Computed values

r²SCAN with HSE06 band edges run on ZrIr2 on AlSb(001) (remark: this method failed its lab check) finished: n-type SBH = 0.98 eV, p-type SBH = 0.59 eV
r²SCAN+rVV10 run on Sc2C(10-10)/Ca4Bi2O(001) finished: d_min (film–substrate) = 2.61 angstrom, interface dipole (ID) = -0.01 eV
DFT (r2SCAN) run on P substituting for Si at the IrSi(001)/Si(111) interface, 2D concentration of 0.65×10¹⁴ atoms per cm² (remark: the contact is strongly strained; the reference site may not be converged; an idealized interface; this method failed its lab check) finished: segregation energy relative to bulk silicon = -0.65 eV, E_seg (relative to bulk IrSi) = -0.79 eV
r²SCAN+rVV10 with HSE06 band edges run on film of hexagonal CdSe(10-10) on Mg3Sb2(10-11) finished: VBO (CdSe relative to Mg3Sb2) = -1.26 eV, CBO (CdSe relative to Mg3Sb2) = -0.32 eV
r²SCAN+rVV10 with HSE06 band edges run on Fm-3m YSb(100) on P63/mmc SrCuAs(10-10) (remark: this method failed a lab check: a barrier's change between two metals on one substrate) finished: n-type SBH = 0.68 eV, p-type SBH = -0.16 eV
DFT (r2SCAN) run on Ga in place of Si at the interface of NiSi2(001) on Si(001), 1.69×10¹⁴ per cm² (remark: an idealized interface; this method failed its lab check) finished: n-type Schottky barrier height = 0.26 eV, hole barrier height = 0.52 eV
DFT (r2SCAN) run on amorphous SiO2/largely crystalline HfO2 with an oxide layer of 50% Ba and 50% Y, at 3.6×10¹⁴ cations/cm² (remark: a learned potential made the glass; this method failed its lab check) finished: Vth change = -0.535 V, added thickness = 1.430 angstrom, excess energy per cation over the crystalline oxide = -1.122 eV
r²SCAN+rVV10 run on AlF3(11-20)/tetragonal BaTiO3(110) finished: interfacial work of separation = 1.45 J/m², d_min (film–substrate) = 1.82 angstrom, interface dipole (ID) = 3.29 eV
r²SCAN+rVV10 run on Be(0001)/Pt3Ge(101) finished: interfacial work of separation = 3.47 J/m², d_min (film–substrate) = 2.16 angstrom, ΔΦ (Be relative to Pt3Ge) = 0.03 eV
r²SCAN+rVV10 run on Ni3P(110)/LaSF(001) (remark: this method failed a lab check: work of separation) finished: interfacial work of separation = 1.34 J/m²
r²SCAN+rVV10 with HSE06 band edges run on monolayer Sb2Te3 on Ta(110) (remark: the sheet didn't stay whole; this method failed a lab check: a barrier's change between two contacts, against spectra) finished: n-type SBH = -0.151 eV, p-type SBH = 0.885 eV
a dielectric-dependent hybrid + spin-orbit coupling run on CaHf0.5Zr0.5O3/LaIn0.5Sc0.5O3, coherently strained to (001)-oriented LaIn0.5Sc0.5O3 (remark: this method failed a lab check: barrier for electrons) finished: CBO (LaIn0.5Sc0.5O3 relative to CaHf0.5Zr0.5O3) = 0.644 eV